Calculated properties

harmonic transition-state theory on RPBE//rev-vdW-DF2 predicts that the elementary step *AlH(Me-amd) → *AlH + *Me-amd on Ru(0001) (Me-amd: N,N'-dimethylacetamidinate) has a log10 of the rate constant of the forward reaction in s⁻¹ at 200 °C of -6.3, a log10 of the rate constant of the forward reaction in s⁻¹ at 300 °C of -3.4, a log10 of the rate constant of the forward reaction in s⁻¹ at 400 °C of -1.4 and a log10 kb (s⁻¹ per site, unit coverages) at 300 °C of 9.3. harmonic transition-state theory on optB88-vdW//rev-vdW-DF2 gives the reaction CH3CH* → CH2CH* + H* on Mo(110) (remark: the same calculation in rev-vdW-DF2 missed its lab check on barriers) a log10 of the rate constant of the forward reaction in s⁻¹ at 200 °C of 11.5, a log10 of the rate constant of the forward reaction in s⁻¹ at 300 °C of 11.7, a log10 of the rate constant of the forward reaction in s⁻¹ at 400 °C of 12.0 and a log10 kb (s⁻¹ per site, unit coverages) at 300 °C of 5.3. harmonic transition-state theory on RPBE//rev-vdW-DF2 gives the reaction CHCHCHCHCHCHO* + O* → CHCHCHCHCHCO* + OH* on Rh(111) a log₁₀(k1/s⁻¹), forward step, per site with θ = 1 for each adsorbed reactant, T = 200 °C of -1.0, a log₁₀(k1/s⁻¹), forward step, per site with θ = 1 for each adsorbed reactant, T = 300 °C of 1.5, a log₁₀(k1/s⁻¹), forward step, per site with θ = 1 for each adsorbed reactant, T = 400 °C of 3.3 and a log10 kb (s⁻¹ per site, unit coverages) at 300 °C of 0.2.